DFT-HSE06 gives ScSe (scandium monoselenide) (P6$_{3}$/mmc) a near-Fermi-level density of states (DOS, window half-width ≈ 0.4 eV) of 0.366 states/eV per atom.
DFT-r2SCAN gives Mg$_{2}$Pb$_{3}$S$_{4}$Se (11-20) (R-3m) (6.0 Å film) a surface energy per unit area of 0.60 J/m².
DFT-PBEsol gives AlCuSeTe (010) (Cc) (4.1 Å film) a calculated band gap of 2.17 eV.
DFT-HSE06 gives Br$_{4}$Cs$_{2}$Yb (I4/mmm) a CBM effective mass of 0.36 mₑ.
HISS gives ordered Sn$_{0.5}$Ge$_{0.5}$Te (010) (Cm) (6.4 Å film) a calculated min. direct gap of 0.909 eV.
BEEF-vdW predicts that As$_{2}$GaNi$_{7}$ (100) (I4/mmm) (3.6 Å film) has a calculated band gap of 0.00 eV.
r2SCAN+rVV10 predicts that the (10-10) surface of Rh5Co (P-3m1) (6.9 Å film) (remark: doubtful: it includes the strain energy of another functional's geometry) has a surface energy per unit area of 2.83 J/m².
GW (G₀W₀@PBEsol) predicts that Cd$_{2}$MgSSe$_{2}$ (010) (Imm2) (12.6 Å film) has a calculated min. direct gap of 2.926 eV.
DFT-PBEsol gives Cu-site In (site 2 of 3) in gamma-copper(II) molybdate (1 in 6) a maximum spin magnetic moment on a single atom of 0.459 μ_B.
DFT-r2SCAN gives a (001) film of Co2Pt (about 11 Å thick, with Rh for the outermost Co) (remark: doubtful) a near-Fermi-level density of states (DOS, window half-width ≈ 0.2 eV) of 0.964 states/eV per atom and a spin polarization near the Fermi level of -65.76 %.
r2SCAN+D3(BJ)-ATM predicts that ordered In$_{0.2}$Al$_{0.8}$As$_{0.2}$Sb$_{0.8}$ (R3m) has a hole conductivity effective mass (directional harmonic mean) of 0.194 mₑ.
vdW-DF3-opt2 gives the (100) surface of GaAl4AsSb4 (Imm2) (8.6 Å film) an E$_{vac}$ − E$_{VBM}$ of 5.09 eV.
DFT-HSE06 gives the (10-10) surface of CaPt2In (P63/mmc) (11.8 Å film) a work function φ of 3.72 eV.
r2SCAN+SOC predicts that ordered Mg$_{0.5}$Zn$_{0.5}$Ag (110) (Fm-3m) (6.8 Å film) has a near-Fermi-level density of states (DOS, window half-width ≈ 0.2 eV) of 0.390 states/eV per atom.
HSE06+D3(BJ) predicts that a sheet of PbCdBr2I2 (C2/m) (1 layer) has a calculated min. direct gap of 3.878 eV.
DFT-PBEsol gives AuFeZn (P4/nmm) an average volume per atom of 13.8 A^3/atom.
HSE06+D3(BJ) gives a two-dimensional structure of ordered Hf$_{0.8}$Zr$_{0.2}$S$_{0.8}$Se$_{1.2}$ (Cm) (2 layers) a calculated band gap of 1.37 eV.
r2SCAN+D3(BJ) gives a two-dimensional structure of Se$_{4}$VZr (P2/m) (1 layer) a work function φ of 5.80 eV.
optB88-vdW gives Ta-site Pb in SnTa$_{2}$ (I4/mmm) (1 in 18) a near-Fermi-level density of states (DOS, window half-width ≈ 0.4 eV) of 0.539 states/eV per atom.
DFT-PBEsol predicts that BaGeInPd$_{2}$ (100) (P4/nmm) (4.5 Å film) has a near-Fermi-level density of states (DOS, window half-width ≈ 0.2 eV) of 0.434 states/eV per atom.
PBEsol+DMFT gives Ti-site Ta in ordered Zr$_{0.5}$Ti$_{0.5}$SiO$_{4}$ (Cm) (1 in 4) a largest local d moment surviving at long times in the paramagnet of 0.962 μ_B and a maximum equal-time d-shell moment of 1.396 μ_B.
r2SCAN+SOC predicts that Hf$_{2}$Mg$_{3}$N$_{6}$Ta (C2/m) (remark: doubtful: it includes the strain energy of another functional's geometry) has a formation energy from the elements of -1.52 eV atom⁻¹.
DFT-PBEsol gives a neutral interstitial H atom in In$_{3}$Mg$_{2}$Rh (Pmma) (24-atom cell, from the pure elements) an E$_{form}$ of 0.94 eV.
DFT-r2SCAN gives GaMg$_{8}$ (I4/mmm) a formation energy from the elements of -0.02 eV atom⁻¹.